Rh/GaS monolayer with one upper-face S monovacancy (one Rh atom, no substrate), adatom binding site reached from the lower side / r2SCAN+rVV10 / Bader charge on the Rh atom 0.11 e / Hirshfeld spin population of Rh, N↑ − N↓ 0.76 Bohr magnetons / spin moment of the whole cell (N↑ − N↓) 1 Bohr magnetons / minimum Rh–S separation 2.25 Å / minimum Rh–Ga separation 2.28 Å
clean Rh(111), surface Rh atom (bonded to 9 Rh, and to Cl of the adsorbate; level with the adsorbate-free surface's top heavy atom; one of 3 alike) beside the adsorbed product of the step TiCl4 → TiCl3* + Cl*, surface coverage 1.01 nm⁻² / r2SCAN on r2SCAN+rVV10 geometries (remark: the product may have lower forms) / Bader charge on Rh in the ground state 0.07 e / Bader charge of Rh with the core hole (hole charge included) -0.05 e / difference between the highest and lowest initial-state Rh 3d5/2 shifts of like atoms 0.11 eV
one Rh atom on free-standing pristine monolayer 1H-MoS2, at 2% biaxial tension, where it lands / r2SCAN+rVV10 / Bader charge on the Rh atom 0.29 e / Hirshfeld spin population of Rh, N↑ − N↓ 0.69 Bohr magnetons / spin moment of the whole cell (N↑ − N↓) 1 Bohr magnetons / minimum Rh–S separation 2.25 Å / minimum Rh–Mo separation 2.69 Å